According to PET-OMat-S (machine-learned potential), Hg2ZnSe2Te (I-4m2) has a bulk elastic modulus of 42 GPa.
At the SevenNet-l3i5 (machine-learned potential) level, Nb5Mo3 intermetallic (P4/mmm) (-2% biaxial strain in the (100) plane) shows an elastic strain energy of 9.052 meV per atom and a mean in-plane stress σ∥ (positive = tensile) of -4.096 GPa.
At the rev-vdW-DF2 level, CdHg4Se2Te3 (I-4m2) shows a formation energy per atom of -0.15 eV/atom.
At the BLYP level, cubic Laves phase LaNi2 shows a DOS within ~0.2 eV of EF of 0.596 states/eV per atom.
According to HSE06, Ba3Ca3Bi2SbH3 (R32) has an a-axis lattice constant of 9.070 Å, a length of lattice vector c of 14.76 Å, a ρ of 5.093 g/cm³, a mean nearest-neighbour (NN) spacing of 2.734 Å, a minimum first-shell coordination distance d_min of Sb of 2.999 Å and a distance from Sb to its farthest first-shell neighbor of 2.999 Å.
According to LDA, MgAgAsO4 (Cmcm) has a theoretical Eg^dir of 1.831 eV.
At the LAK level, Rh2PtAl3 (P4/mmm) shows a DOS within ~0.2 eV of EF of 0.417 states/eV per atom.
According to r2SCAN, Nb4AsP3 (C2) (+1.5% biaxial strain in the (001) plane) has an a-axis lattice constant of 4.838 Å, a b of 11.70 Å, a length of lattice vector c of 4.736 Å, a ρ of 6.683 g/cm³, a mean nearest-neighbour (NN) spacing of 2.552 Å and a minimum first-shell coordination distance d_min of P of 2.539 Å.
At the r2SCAN+D3(BJ) level, BTeF (R3m) shows a ρ of 4.412 g/cm³, a mean nearest-neighbour (NN) spacing of 1.676 Å, an a-axis lattice constant of 3.608 Å and a mean distance between the tellurium site and the 3 closest atoms of 2.319 Å.
According to PBEsol, Al5N3As2 (Cm) (remark: without LO-TO splitting) has a highest-frequency Γ mode without LO–TO splitting of 669 cm⁻¹.
According to HSE06, the hafnium molybdenum germanide HfMo5Ge2 (P-4m2) has an atomic volume of 15.5 Å³/atom.
At the r2SCAN level, GeSiO4 (Cmmm) shows a formation energy per atom of -2.33 eV/atom.
According to PBEsol, the indium gallium oxide InGaO2 (R-3m) has a theoretical electronic band gap of 0.00 eV.
According to SevenNet-0 (machine-learned potential), Ag4CuIn intermetallic (P3m1) has a bulk elastic modulus of 81 GPa.
At the r2SCAN level, AcLaTl2Se2S2 (P2/m) (+1.5% shear strain between [010] and [100]) shows a lowest Γ-point phonon frequency excluding acoustic modes (imaginary reported as negative) of 18.44 cm⁻¹, a mean clamped-ion dielectric constant of 6.371 and a polarization-averaged long-wavelength refractive index of 2.524.
According to PBEsol, Ruddlesden–Popper Sr3Ti2O7 (I4/mmm) (+2.25% shear strain between [100] and [001]) (remark: without LO-TO splitting) has a highest-frequency Γ mode without LO–TO splitting of 682 cm⁻¹.
At the HSE06 level, GaAlB3N5 (R3m) shows a theoretical electronic band gap of 3.66 eV.
According to r2SCAN, CrCu2ScN (P4/mmm) (remark: doubtful: a reported test of magnetic order or of stability may not show what is said of it) has a magnetic moment of 0.56 Bohr magnetons per atom.
According to r2SCAN, Al2CrN3 (C2/m) has an atomic volume of 8.5 Å³/atom.
At the PBEsol+SOC level, the bismuth chromium indium oxide Bi2CrInO6 (R3) shows a maximum local spin moment of 2.737 Bohr magnetons and a largest absolute orbital contribution to an atom's magnetic moment of 0.047 Bohr magnetons.
At the HSE06 level, Ca2AgSi (Fm-3m) shows a theoretical electronic band gap of 0.00 eV.
According to PBEsol, SiGe3 (R-3m) has a theoretical electronic band gap of 0.27 eV.
At the PBEsol level, TaNb intermetallic (Cmme) (remark: without LO-TO splitting) shows a highest-frequency Γ mode without LO–TO splitting of 174 cm⁻¹.
At the HSE06 level, Rh4Au intermetallic (I4/m) shows a theoretical electronic band gap of 0.00 eV.